{"formula": "gaseous AsBr2", "case": "name: arsenic dibromide", "xc": "ωB97M-V//ωB97X-D3(BJ)", "remark": "not checked against measurements", "vertical ionization energy [eV]": 8.54, "adiabatic ionization energy [eV]": 8.41, "vertical electron affinity [eV]": 1.71}